{"formula": "NbPdGa", "sg": "I4mm", "xc": "HSE06 hybrid DFT", "calculated band gap [eV]": 0.00}
{"formula": "Pt₄Cu₇Au", "sg": "P3̄m1", "xc": "r2SCAN meta-GGA", "CIE 1976 lightness": 85, "colour parameter a*": 1, "CIELAB b*": 6, "chroma (C*_ab)": 6}